Computed values

Compound & Symmetry & Theory & Calculated E$_{gap}$ [eV] \\
\hline
BeIn$_{2}$I$_{6}$ & P1, No. 1 & PBEsol & 1.50 \\
NaRhGe & P4/nmm, No. 129 & r2SCAN & 0.00 \\